Crystal & Symmetry & Functional & Rigidity modulus [GPa] & Young's modulus of elasticity [GPa] & Poisson's coefficient ν & ρ [g/cm^3] & Inverse volume compressibility [GPa] & Universal anisotropy index A^U \\
\hline
RhTiF6 & P-1, no. 2 & r²SCAN+U & 21.7 & 50.4 & 0.16 & 4.16 & 21.9 & 6.0 \\
LiTbCu2P2 & P-3m1, no. 164 & r2SCAN & 62.8 & 154 & 0.23 & 6.55 & 89.8 & 1.4 \\
As2Te2S & R-3m, no. 166 & r²SCAN+rVV10 & 23.4 & 58.1 & 0.24 & 5.66 & 32.5 & 2.7 \\
Eu2Zn2P3 & C2/m & r2SCAN & 45.7 & 112 & 0.22 & 6.04 & 66.1 & 0.19 \\
Sr5Si6 & Cmmm, no. 65 & r2SCAN & 35.6 & 86.3 & 0.21 & 3.48 & 50.0 & 0.15 \\
CaLa2CoO6 & P21/c & r²SCAN+U & 60.9 & 160 & 0.32 & 6.10 & 144 & 0.56 \\
L12 Ni3In & - & r2SCAN & 76.9 & 201 & 0.31 & 9.55 & 173 & 1.1 \\
Ir2GeSb & Pmc21, no. 26 & r2SCAN & 78.8 & 205 & 0.30 & 13.8 & 169 & 0.12 \\
La2AlRhO6 & Fm-3m, no. 225 & r2SCAN & 96.3 & 250 & 0.30 & 7.25 & 209 & 0.55 \\
Sc8SbAs3Te4 & R-3m, no. 166 & r2SCAN & 48.3 & 119 & 0.23 & 5.34 & 74.7 & 0.50 \\
ZrNi2Cu & Pmmn, no. 59 & r2SCAN & 54.9 & 149 & 0.36 & 8.50 & 171 & 0.32 \\
La9ScSn2 & P4/mmm, no. 123 & r2SCAN & 21.0 & 52.6 & 0.25 & 6.41 & 35.0 & 0.48 \\
Bi2ZnO6 & P42/mnm, no. 136 & r2SCAN & 60.0 & 159 & 0.32 & 8.35 & 144 & 2.0 \\
Nb4CrSi3 & I4/mcm, no. 140 & r2SCAN & 113 & 283 & 0.25 & 6.89 & 188 & 0.20 \\
MgFeAlO4 & P4122, no. 91 & r²SCAN+U & 90.2 & 233 & 0.29 & 4.01 & 186 & 0.86 \\
Ti2CoRhAs2 & Pm, no. 6 & r2SCAN & 76.9 & 201 & 0.31 & 7.24 & 172 & 0.13 \\